DFT results

## AlOs (Pm-3m, cubic), rhenium diffusing by the vacancy mechanism, substitutional on the Al site, paired with V_Al
optB86b-vdW on r²SCAN geometries results
remark: the same calculation in r2SCAN missed its lab check
activation energy of diffusion at a fixed vacancy concentration: 4.69 eV

## tantalum diboride (P6/mmm, hexagonal), gold diffusing by the vacancy mechanism, substitutional on the Ta site, paired with V_Ta
RPBE on r²SCAN geometries results
remark: the same calculation in r2SCAN missed its lab check
activation energy of diffusion at a fixed vacancy concentration: 4.44 eV

## niobium(IV) carbide (Fm-3m, cubic), antimony diffusing by the vacancy mechanism, substitutional on the C site, paired with V_C
RPBE on r²SCAN geometries results
remark: the same calculation in r2SCAN missed its lab check; the ideal crystal is unstable in this method
activation energy of diffusion at a fixed vacancy concentration: 2.94 eV

## Al3Ni2 (P-3m1, trigonal), indium diffusing by the vacancy mechanism, In substituting for Ni together with an Ni vacancy as the initial state, whose lowest-energy solute-vacancy complex places In on an Al site
optB86b-vdW on r²SCAN geometries results
remark: the same calculation in r2SCAN missed its lab check; an upper bound
activation energy of diffusion at a fixed vacancy concentration: 1.54 eV

## AlTa2C (P63/mmc, hexagonal), titanium diffusing by the vacancy mechanism, Ti substituting for Al together with an Al vacancy as the initial state, whose lowest-energy solute-vacancy complex places Ti on an Ta site
PBEsol on r²SCAN geometries results
remark: the same calculation in r2SCAN missed its lab check
activation energy of diffusion at a fixed vacancy concentration: 1.17 eV

## Mo2C (Pbcn), Ge migration by the vacancy mechanism, on Mo's site, paired with a vacancy of Mo, axes a < c < b
RPBE on r²SCAN geometries results
remark: the same calculation in r2SCAN missed its lab check
activation energy of diffusion at a fixed vacancy concentration: 2.29 eV

## dipalladium silicide (P-62m, hexagonal), bismuth diffusing by the vacancy mechanism, substitutional on the Pd site, paired with V_Pd
RPBE on r²SCAN geometries results
remark: the same calculation in r2SCAN missed its lab check
activation energy of diffusion at a fixed vacancy concentration: 0.73 eV

## AlSc (Pm-3m, cubic), titanium diffusing by the vacancy mechanism, substitutional on the Sc site, paired with V_Sc
optB86b-vdW on r²SCAN geometries results
remark: the same calculation in r2SCAN missed its lab check; the whole cell distorts, so it may depend on the cell's size
activation energy of diffusion at a fixed vacancy concentration: 1.56 eV

## IrAl (Pm-3m), Ge migration by the vacancy mechanism, on Al's site, paired with a vacancy of Al
optB86b-vdW on r²SCAN geometries results
remark: the same calculation in r2SCAN missed its lab check; an upper bound
activation energy of diffusion at a fixed vacancy concentration: 1.89 eV

## Ti2CN (I41/amd, tetragonal), zinc diffusing by the vacancy mechanism, atomically ordered alloy, impurity substituting for titanium and paired with a vacant titanium site
optB86b-vdW on r²SCAN geometries results
remark: the same calculation in r2SCAN missed its lab check
activation energy of diffusion at a fixed vacancy concentration: 3.94 eV

## pentatitanium trisilicide (P63/mcm, hexagonal), beryllium diffusing by the vacancy mechanism, substitutional on the Ti site, paired with V_Ti
RPBE on r²SCAN geometries results
remark: the same calculation in r2SCAN missed its lab check; an upper bound
activation energy of diffusion at a fixed vacancy concentration: 2.27 eV

## copper dialuminide (I4/mcm, tetragonal), platinum diffusing by the vacancy mechanism, Pt substituting for Al together with an Al vacancy as the initial state, whose lowest-energy solute-vacancy complex places Pt on an Cu site
PBEsol on r²SCAN geometries results
remark: the same calculation in r2SCAN missed its lab check
activation energy of diffusion at a fixed vacancy concentration: 0.61 eV

## titanium trialuminide (I4/mmm, tetragonal), rhenium diffusing by the vacancy mechanism, Re substituting for Al together with an Al vacancy as the initial state, whose lowest-energy solute-vacancy complex places Re on an Ti site
RPBE on r²SCAN geometries results
remark: the same calculation in r2SCAN missed its lab check
activation energy of diffusion at a fixed vacancy concentration: 0.86 eV

## titanium monosilicide (Pnma, orthorhombic), cobalt diffusing by the vacancy mechanism, substituting for Ti, with an Ti vacancy partner, cell setting b < c < a
r²SCAN results
remark: this method missed its lab check
activation energy of diffusion at a fixed vacancy concentration: 2.83 eV

## dinickel silicide (Pnma, orthorhombic), gallium diffusing by the vacancy mechanism, Ni sublattice, paired with V_Ni, lattice parameters b < a < c
PBEsol on r²SCAN geometries results
remark: the same calculation in r2SCAN missed its lab check
activation energy of diffusion at a fixed vacancy concentration: 1.08 eV

## nickel disilicide (Fm-3m, cubic), tin diffusing by the vacancy mechanism, substitutional on the Si site, paired with V_Si
r²SCAN results
remark: this method missed its lab check; an upper bound
activation energy of diffusion at a fixed vacancy concentration: 1.00 eV

## Al3Ru2 (I4/mmm, tetragonal), iridium diffusing by the vacancy mechanism, substitutional on the Ru site, paired with V_Ru
RPBE on r²SCAN geometries results
remark: the same calculation in r2SCAN missed its lab check
activation energy of diffusion at a fixed vacancy concentration: 3.16 eV

## Nb4N3 (I4/mmm, tetragonal), silicon diffusing by the vacancy mechanism, substitutional on the Nb site, paired with V_Nb
RPBE on r²SCAN geometries results
remark: the same calculation in r2SCAN missed its lab check
activation energy of diffusion at a fixed vacancy concentration: 3.03 eV

## dititanium nitride (P42/mnm, tetragonal), hafnium diffusing by the vacancy mechanism, substitutional on the Ti site, paired with V_Ti
optB86b-vdW on r²SCAN geometries results
remark: the same calculation in r2SCAN missed its lab check
activation energy of diffusion at a fixed vacancy concentration: 2.14 eV

## vanadium aluminium carbide (P63/mmc, hexagonal), tantalum diffusing by the vacancy mechanism, substitutional on the Al site, paired with V_Al
optB86b-vdW on r²SCAN geometries results
remark: the same calculation in r2SCAN missed its lab check
activation energy of diffusion at a fixed vacancy concentration: 1.18 eV

## titanium mononitride (Fm-3m, cubic), iridium diffusing by the vacancy mechanism, substitutional on the N site, paired with V_N
r²SCAN results
remark: this method missed its lab check
activation energy of diffusion at a fixed vacancy concentration: 3.18 eV

## niobium disilicide (P6222, hexagonal), beryllium diffusing by the vacancy mechanism, substitutional on the Si site, paired with V_Si
PBEsol on r²SCAN geometries results
remark: the same calculation in r2SCAN missed its lab check
activation energy of diffusion at a fixed vacancy concentration: 0.96 eV

## RuAl (Pm-3m), Re migration by the vacancy mechanism, starting from Re on Ru's site and a vacancy of Ru, whose lowest pair has Re moved to Al's site
RPBE on r²SCAN geometries results
remark: the same calculation in r2SCAN missed its lab check; an upper bound
activation energy of diffusion at a fixed vacancy concentration: 2.00 eV

## titanium monocarbide (Fm-3m, cubic), bismuth diffusing by the vacancy mechanism, substitutional on the Ti site, paired with V_Ti
RPBE on r²SCAN geometries results
remark: the same calculation in r2SCAN missed its lab check; a lower path may be missing
activation energy of diffusion at a fixed vacancy concentration: 2.38 eV